## CuGe2As3 in Cc, No. 9
r²SCAN results
mean distance d_avg of the 4 nearest atoms from the Ge site: 2.466 Å

## Ti2Ge2O7 in C2/m, No. 12
GGA-PBEsol results
mean distance d_avg of the 4 nearest atoms from the Ge site: 1.795 Å

## Ge in P21/m
r²SCAN results
mean distance d_avg of the 4 nearest atoms from the Ge site: 2.465 Å